First-principles data

(110) V8Fe13O32 surface [C2/m]; DFT (r2SCAN); surface formation energy: 0.96 J m⁻²